First-principles data

According to r²SCAN+rVV10, Rb2BaTlAs2 (space group Pmc21) has a number of 6p electrons per thallium atom in filled states of 1.9, a number of 4s electrons per arsenic atom in filled states of 1.7, a centroid of the occupied As 4s PDOS (EF = 0) of -9.85 eV, a number of 4p electrons per arsenic atom in filled states of 4.3 and a centroid of the occupied As 4p PDOS (EF = 0) of -1.64 eV. According to r²SCAN+U, Bi2Cu3O8 (space group P21/c) has a DOS at EF with SOC of 0.34 per eV per atom. At the r2SCAN level, MgPd12Ga3 (space group P4/mmm) shows an average atomic basin volume of magnesium from Bader analysis of 5.4 Å3, an average atomic basin volume of palladium from Bader analysis of 16.3 Å3 and an average atomic basin volume of gallium from Bader analysis of 11.9 Å3. At the r2SCAN level, La2IrPd3Si4 (space group P-4m2) shows a spectral width of the indefinite-permittivity range of 0.00 eV and an average imaginary part of the interband relative permittivity (800–2500 nm) of 33. According to r2SCAN, Ca₂NiGa₃ (space group P6₃/mmc, No. 194) has an imaginary part of the interband dielectric function at 0.5 eV of 64, an imaginary part of the interband dielectric function at 0.75 eV of 30, an imaginary part of the interband dielectric function at 1 eV of 31, an imaginary part of the interband dielectric function at 1.25 eV of 33, an imaginary part of the interband dielectric function at 1.5 eV of 30 and an imaginary part of the interband dielectric function at 2 eV of 20. At the HSE06 level, RaEuCl₄ (space group P4/mmm, No. 123) shows a calculated energy band gap of 3.5 eV. At the HSE06 level, CdCN₃H₆I₃ (space group Cc, No. 9) shows a calculated direct band gap of 3.81 eV, a calculated band gap including spin-orbit coupling of 3.53 eV and a calculated lowest direct bandgap including spin-orbit interaction of 3.53 eV. At the r²SCAN+rVV10 shifted to the HSE06 gap level, C₉H₆EuN₃O₇ (space group P1̄, No. 2) shows a long-wavelength refractive index of 1.86, a high-frequency dielectric constant ε∞ of 3.47, an index of refraction n for 589 nm light of 2.06, a long-wavelength birefringence of 0.484, a double refraction for 589 nm light of 0.499 and a direct absorption onset at α = 1 μm⁻¹ of 1.94 eV. At the r2SCAN level, YBO₃ (space group R3̄c, No. 167) shows an electron effective mass in the ab plane of 1.2 mₑ and an electron effective mass me* along the c direction of 1.2 mₑ. At the r2SCAN level, YPd5Al (space group P4/mmm) shows an absorption cross section per unit volume of a small sphere in water from 400 to 700 nm of 12 μm²/μm³ and an absorption cross section per unit volume of a small sphere in water from 700 to 1350 nm of 6.4 μm²/μm³. According to r2SCAN, AgTiO(PO₄) (space group C2/c, No. 15) has a bulk-to-shear modulus ratio of 3.33, a P-wave velocity VP of 6.01 km s⁻¹, a shear-wave speed cs of 2.78 km s⁻¹, a mean sound speed of 3.13 km s⁻¹, a θD of 411 K and a glass limit of κ_lat of 1.3 W m-1 K-1. At the r²SCAN+U level, steedeite (NaMn₂H₂Si₃BO₁₁) shows an EFG Vzz (Na) of -1.12 ×10²¹ V/m², a Na-site field-gradient asymmetry parameter of 0.77, a magnitude of the Na quadrupole coupling constant of 2.82 MHz, a maximum sodium nuclear quadrupole resonance (NQR) frequency of 1.55 MHz, an EFG Vzz (B) of -0.133 ×10²¹ V/m² and a B-site field-gradient asymmetry parameter of 0.39. At the r2SCAN level, Pt₆Cu₅Si (space group Cmmm, No. 65) shows an EFG Vzz (Si) of 1.21 ×10²¹ V/m² and a Si-site field-gradient asymmetry parameter of 0.70. According to r2SCAN, PtZnGa (space group P42/mmc) has a bulk modulus B of 127 GPa. According to r2SCAN, K3PtH5 (space group P4/mbm) has a volume of 17 Å3/atom. According to r²SCAN+rVV10, InCrSe₃ (space group Pnma, No. 62) has a VBM-referenced center of mass of the occupied Se 4p partial DOS of -2.39 eV. According to r²SCAN+rVV10, PbSnIBr₃ (space group Cmcm, No. 63) has an in-plane me* of 0.27 mₑ, a density of states effective mass for electrons of 2.1 mₑ, a conduction-band effective DOS at 300 K of 7.6e+19 cm^-3, an energy offset of the second conduction band from the first of 0.95 eV, a hole mass of 2.0 mₑ and a hole eff. mass (in-plane) of 2.1 mₑ. At the r²SCAN+U+rVV10 level, RbTlCuBr₄ (space group P2₁, No. 4) shows an average net Bader charge per Rb atom of 0.84 e, an average net Bader charge per Tl atom of 0.72 e, an average net Bader charge per Cu atom of 0.74 e and an average net Bader charge per Br atom of -0.58 e. At the r2SCAN level, Ca3PN (space group Pnma) shows a number of 3p electrons per phosphorus atom in filled states of 4.9, a VBM-referenced center of mass of the occupied P 3p partial DOS of -1.55 eV, a number of 2p electrons per nitrogen atom in filled states of 4.9 and a VBM-referenced center of mass of the occupied N 2p partial DOS of -1.12 eV. According to r2SCAN, RbBi(SeO₄)₂ (space group R3̄, No. 148) has an electron effective mass in the ab plane of 0.57 mₑ and an electron effective mass me* along the c direction of 1.0 mₑ. According to r2SCAN, Hf₄AlBi₂ (space group I4/mcm, No. 140) has an enthalpy of formation of -0.3 eV/atom. At the r2SCAN level, TaCoP₂ (space group Pnma, No. 62) shows a maximum ρλ over the transport axes of 31.9 ×10⁻¹⁶ Ω m². At the r2SCAN level, MgAg₅In₂ (space group I4/mmm, No. 139) shows a bulk modulus B of 83 GPa. At the r2SCAN level, Ba₂Sr₂Ga₃ (space group C2/m, No. 12) shows a Ba 5d partial density of states at the Fermi level per eV per Ba atom of 0.58, a Sr 4d partial density of states at the Fermi level per eV per Sr atom of 0.37, a Ga 4s partial density of states at the Fermi level per eV per Ga atom of 0.032 and a Ga 4p partial density of states at the Fermi level per eV per Ga atom of 0.60.